formula  case  theory  remark  initial-state chemical shift of the In 1s binding energy from its mean in the defect-free film [eV]  initial-state contribution to the In 1s binding energy shift, referenced to the same atom with no defect present [eV]
glassy In₂O₃  In atom (bonded to 6 O; 3.50 Å from the defect) at an O vacancy holding one H (charge -1; as H on metal; the missing O was bonded to 4 In; nearest metals In at 1.9 Å, In at 2.2 Å, In at 2.4 Å, In at 2.4 Å and In at 3.4 Å)  DFT-r2SCAN  not checked against measurements; a learned potential made the glass; it may ionize in a larger cell; metals trap two of the electrons, and in HSE06 such forms are almost never as stable as charge +1; includes a lasting rearrangement of the glass; without the cell's charged background, about 0.2 eV higher per unit of positive charge; with the core hole its sign may differ  -0.01  -0.03